Calculated properties

| Crystal | Case | Theory | Remark | Result |
|---|---|---|---|---|
| antiparallel bilayer of H-MoTe2 in AbA CbC stacking | atomic planes listed from the bottom, A/B/C for anions and a/b/c for cations | optB86b-vdW | not checked against measurements | computed energy gap 1.07 eV |
| amorphous SiO$_{2}$ surface with 2.1 trimethylsiloxy and 2.1 OH groups per nm² | band of the antisymmetric Si-O stretch of O bonded to two Si (the 3rd highest in wavenumber of 3 such; one mode per cell), simulation cell of 1.5 nm² | PBEsol | not checked against measurements; one small patch, and a learned potential made the glass | integrated IR absorption intensity per cell, polarised along the surface normal 49 km/mol |
| the gas-phase oxidative addition NbCp(CO)3 + Si2H6 → Nb(SiH3)2Cp(CO)3 | - | PBE0-D3(BJ)//ωB97X-D3(BJ) | the same calculation in ωB97M-V missed its lab check on activation energies | ΔH‡ (298 K, singlet path, vs. separated reactants) -33.9 kJ mol⁻¹ |
| 4H-SiC | H$_{i}$–N$_{i}$ pair, 4H polytype, charge +1, spin 1/2, about Cs symmetry, nucleus: N with 1 C at 1.35 Å and 2 Si at 1.75 to 1.77 Å, part of the defect and with the most spin | HSE06 | - | ¹⁴N HFC principal value A$_{ii}$ (lowest in magnitude) -6.08 MHz; intermediate-magnitude principal value of the ¹⁴N hyperfine tensor -6.31 MHz; ¹⁴N HFC tensor principal value of greatest magnitude 69.4 MHz; core spin-polarisation contribution to the ¹⁴N Fermi contact term -25.2 MHz |
| gas-phase reaction Ti(OMe)4 → TiH(OMe)3 + HCHO | - | ωB97M-V//PBE0-D3(BJ) | not checked against measurements | enthalpy of reaction at 298 K 225.1 kJ mol⁻¹; Gibbs free energy of reaction at 298 K and 1 bar 180 kJ mol⁻¹; Gibbs free energy of reaction at 500 K and 1 bar 147 kJ mol⁻¹; Gibbs free energy of reaction at 700 K and 1 bar 113 kJ mol⁻¹ |
| polar o-HfO$_{2}$ with 3.12% of the cations replaced by Mg and 1.56% of the O sites left vacant as compensation | film orientation (111), biaxial strain +1%, alloy model: one Hf$_{31}$MgO$_{63}$ SQS, domain state: single, tensor axes: 1 = long axis, 3 = P direction from the fluorite reference | r²SCAN+rVV10 | - | clamped-ion piezoelectric constant e33 0.58 C m⁻²; e33^int -1.79 C m⁻²; clamped-ion elastic modulus C33 438 GPa |
| clean Mo(110) | reaction AlMe2(OiPr) → AlMe(OiPr)* + Me* (dissociative adsorption), surface supercell of 1.12 nm² | rev-vdW-DF2//r²SCAN+rVV10 | not checked against measurements | reaction energy with the separated reactants as the zero of energy, to the product -2.88 eV; reaction energy relative to the separated reactants, product at the best site found -3.05 eV |
| SiMe4 adsorbed on fluorinated monoclinic HfO2(-111), with 18.3 F per nm² | not dissociated, surface concentration 0.76E14 cm-2 | r²SCAN+rVV10 | the surface is metastable, as it has a lower form; a bond of the surface opens | substrate deformation energy E$_{def}$,sub 0.12 eV; adsorbate deformation energy 0.03 eV; adsorbate-slab interaction energy, excluding deformation energies -0.58 eV; nonlocal correlation contribution to the adsorption energy (dispersion) -0.33 eV |
| beta-Si$_{3}$N$_{4}$ | O$_{i}$, charge +1, spin 1/2, about C1 symmetry, nucleus: N with 1 O at 1.30 Å and 2 Si at 1.80 Å, with the most spin | r²SCAN on HSE06 geometries | in a test radical the isotropic part was over 25% off the all-electron value | a$_{iso}$(¹⁴N) 39.4 MHz; ¹⁴N anisotropic hyperfine constant b (A∥ = a + 2b) 31.3 MHz |
| gas-phase reaction HfCl3(NMe2) → HfCl3 + NMe2 | - | a collision-limit estimate on r²SCAN-D4//PBE0-D3(BJ) | not checked against measurements | upper bound on log10(k∞/s⁻¹) at 200 °C -23.0; upper bound on log10(k∞/s⁻¹) at 300 °C -15.7; upper bound on log10(k∞/s⁻¹) at 400 °C -10.6 |
| Ge-H bond cleavage in Ge(SiH$_{3}$)$_{3}$-H (SiGe cluster model) by aqueous HF | with 3 extra water molecules treated explicitly, 1 mol L⁻¹ etchant, direct pathway involving no adduct | DLPNO-CCSD(T)/CBS//B3LYP-D4 plus ωB97M-V/SMD solvation | this method missed its lab check; the change with temperature is unreliable; ωB97M-V's barriers for Ge and SiGe are far above those from measured etch rates | log10 of the Eyring rate constant per bond (s⁻¹) at 80 °C and 1 M etchant -13.3 |
| the reaction TiCpCl3* + SiH3* → TiCpCl2* + SiH3Cl* on Si-terminated C54-TiSi2(111) | - | rev-vdW-DF2 | this method missed its lab check; only an estimate, as no saddle converged | activation barrier from reactants adsorbed at infinite separation 0.46 eV |